First-principles data

vdW-DF2 gives the (110) surface plane of cubic Zn$_{2}$NiCo (space group Fm$\bar{3}$m, cubic) (6.0 Å slab) (remark: doubtful: it includes the strain energy of another functional's geometry) a surface energy of 1.53 J/m².